Calculated properties

## SiH3SiH2/C54-TiSi2(111) (Si termination, CH3CH(CH3)O precoverage 4.4 nm⁻²), lateral cell area: 1.36 nm²
r2SCAN+rVV10//rev-vdW-DF2 results
remark: the same calculation in rev-vdW-DF2 missed its lab check on clean surfaces; the surface itself rearranges; the layer rearranges into a higher form than its reference, and a lower one may exist; an adsorbed state may be short-lived; the layer has a lower arrangement that the search missed; the search may have missed a lower arrangement of the layer
formation energy with SiH4(g) and H2(g) as reference states: 0.81 eV
adsorption energy penalty vs. the clean surface (positive = weaker binding): 1.34 eV

## F-for-O substitution in amorphous In-Ga oxide with 1 In to every 5 Ga, site: O, original coordination: 2 Ga (1.82, 1.85 Å) + 1 In (2.13 Å), Fermi level: CBM, reference states: ½F2 and ½O2
HISS results
remark: a learned potential made the glass; not checked against measurements; one site in one model; includes a lasting rearrangement of the glass
defect formation energy E^f[X^q] for q = -1: 0.78 eV